Calculated properties

* (10-10) face of AlN with no adsorbed species, recoil ejection of N from the surface, kick 50° from the outward normal at a random open azimuth to the N atom, which has 3 N-Al bonds to the surface and is outermost, 0.93 nm² cell at 0 K, one trajectory after a recoil of 10.58 eV: r2SCAN molecular dynamics magnetization integrated over the atomic spheres of the N at 88.5 fs 1.84 μB
* (10-10) face of GaN with no adsorbed species, recoil ejection of N from the surface, kick 50° from the outward normal at a random open azimuth to the N atom, which has 3 N-Ga bonds to the surface and is outermost, 0.99 nm² cell at 0 K, one trajectory after a recoil of 8.592 eV: r2SCAN molecular dynamics magnetization integrated over the atomic spheres of the N at 7.93 fs 0.00 μB, magnetization integrated over the atomic spheres of the N at 15.35 fs 0.00 μB, magnetization integrated over the atomic spheres of the N at 25.76 fs 1.30 μB, magnetization integrated over the atomic spheres of the N at 36.53 fs 1.56 μB, magnetization integrated over the atomic spheres of the N at 52 fs 1.74 μB, magnetization integrated over the atomic spheres of the N at 69.11 fs 1.86 μB